Calculated properties

With PBEsol on r2SCAN+rVV10 geometries, we obtain for a rock-salt MgO supercell with 4 of its 16 Mg atoms replaced by Ba (single SQS, zero stress, space group P1, pseudocubic axes with a ≤ b ≤ c) (remark: not checked against measurements; the rock-salt cell is probably only metastable; the rock-salt cell is partly reconstructed) an average Born effective charge of Ba along the b axis of 2.35 e and a Born effective charge along c averaged over all Ba ions of 2.89 e.
With r2SCAN on HSE06 geometries, we obtain for Be on Al's site next to a vacancy of N in wurtzite AlN [P63mc] (charge +1, spin 1/2, about Cs symmetry, nucleus: Be with 3 N at 1.70 Å, part of the defect, 3.61 Å from the atom with the most spin) a ⁹Be isotropic hyperfine interaction constant a of 1.16 MHz, a ⁹Be dipolar HFC constant A_dip (A∥ = A_iso + 2A_dip) of -0.40 MHz, a beryllium-9 nuclear quadrupole coupling constant (NQCC) of 2.04 MHz and a Voronoi spin population of the atom of 0.046 electrons.
Calculations on a Zn atom (bonded to 4 O at 1.93 to 1.98 Å) in amorphous Ga-Zn oxide (Ga:Zn = 2:1) (defect-free, quenched sample 6) with LAK on r2SCAN geometries (remark: such values missed their lab check; a learned potential made the glass) yield an electric quadrupole interaction constant C_Q(⁶⁷Zn) of -15.9 MHz.
Calculations on substitutional Hg on the Ga site in zinc-blende gallium(III) phosphide (charge 0, spin 1/2, about Cs symmetry, nucleus: P with 4 Ga at 2.36 Å, 7.84 Å from the atom with the most spin, mean of 2 alike) with PBEsol on HSE06 geometries (remark: probably depends on the cell's size; sensitive to the k-mesh) yield a Voronoi spin population of the atom of 0.019 electrons.
Calculations on substitutional Y in diamond (carbon) (1E20 defects/cc, defect charge +1, free-carrier scattering off) with r2SCAN + T-matrix and Boltzmann transport (remark: this method missed its lab check on dopants that give free carriers; rough, as its electronic state depends on the k-points; rough, as a distortion around the defect is nearly unstable; its structure depends on the supercell's size) yield a mean phonon relaxation rate due to defect scattering at 4 THz of 3.7 ns⁻¹, a mean phonon relaxation rate due to defect scattering at 6 THz of 21 ns⁻¹, a mean phonon relaxation rate due to defect scattering at 8 THz of 290 ns⁻¹, a mean phonon relaxation rate due to defect scattering at 12 THz of 84 ns⁻¹, a mean phonon relaxation rate due to defect scattering at 16 THz of 170 ns⁻¹ and a mean phonon relaxation rate due to defect scattering at 24 THz of 160 ns⁻¹.
Calculations on the etch reaction CaO(s) + 2 Htfac(g) → Ca(tfac)2(g) + H2O(g) (tfac = trifluoroacetylacetonate) of CaO bulk [Fm-3m] with r2SCAN+rVV10 yield an overall energy of reaction per atom etched of 0.07 eV.
Calculations on a 6-layer stack of WS2 in AbA BcB AbA CaC BcB CaC stacking (sites lettered from the bottom, anions in capitals) with rev-vdW-DF2 (remark: not checked against measurements) yield an interlayer spacing between layers 1 and 2 from the bottom (nearest atomic planes) of 3.051 Å, an interlayer spacing between layers 2 and 3 from the bottom (nearest atomic planes) of 3.051 Å, an interlayer spacing between layers 3 and 4 from the bottom (nearest atomic planes) of 3.051 Å, an interlayer spacing between layers 4 and 5 from the bottom (nearest atomic planes) of 3.051 Å and an interlayer spacing between layers 5 and 6 from the bottom (nearest atomic planes) of 3.052 Å.
Calculations on gaseous TiF2(NMe2) (name: (dimethylamido)difluorotitanium) with binary-encounter-Bethe (BEB) theory on G0W0 levels//ωB97X-D3(BJ) (remark: not checked against measurements) yield a total electron impact ionisation cross-section at 70 eV of 13.9 Å², a total electron impact ionisation cross-section at 100 eV of 14.0 Å², a total electron impact ionisation cross-section at 200 eV of 11.9 Å², a total electron impact ionisation cross-section at 500 eV of 7.35 Å² and a total electron impact ionisation cross-section at 1000 eV of 4.55 Å².